We ran HSE06 hybrid DFT on substitutional Al on the Ti site (Al_Ti) in monoclinic Ti3Ca2O8 (#12) (2a (0, 0, 0)) and found that its acceptor ionization energy (0/−1) is 0.98 eV and its (0/−1) acceptor level below the conduction band is 3.44 eV.